{"compound": "Co4CuFePd5Pt", "space_group": "Pm", "method": "MACE-MPA-0 (machine-learned potential)", "B_0 [GPa]": 178}
{"compound": "AuCo2Cu3Sn6", "space_group": "P312", "system": "substitutional nickel impurity at the cobalt site (next to 2 Cu and 6 Sn), 1 in 6", "method": "MACE-MPA-0 (machine-learned potential)", "substitution energy [eV]": -0.42}
{"compound": "Ge2SeTe", "space_group": "Pmc21", "system": "2D form, 2 layers", "method": "LDA", "remark": "doubtful: the cells may differ in a second way, such as a distortion that only some of them made, so their differences needn't come from the stated change", "calculated band gap [eV]": 0.56}
{"compound": "Al2CIn", "space_group": "P63/mmc", "system": "substitutional lead impurity at the indium site, 1 in 8", "method": "WC", "remark": "doubtful: it includes the strain energy of another functional's geometry", "substitution energy [eV]": 0.33}
{"compound": "PtRh2Ru", "space_group": "I4/mmm", "system": "(100) facet, 9.5 Å film", "method": "PBEsol", "electron work function [eV]": 5.29}
{"compound": "AgO2Sr", "space_group": "P4/mmm", "system": "neutral hydrogen interstitial, 32-atom cell, from the pure elements", "method": "PBEsol", "remark": "doubtful", "E_f [eV]": -0.77}
{"compound": "CoCu4Pt", "space_group": "P-3m1", "system": "(10-10) facet, 13.5 Å film", "method": "PBEsol", "net magnetization [μB per atom]": 0.26}
{"compound": "Zr2NbAu", "space_group": "P4/mmm", "system": "(110) surface, 7.3 Å film", "method": "SCAN+rVV10", "remark": "doubtful: it includes the strain energy of another functional's geometry", "surface energy γ [J/m^2]": 2.00}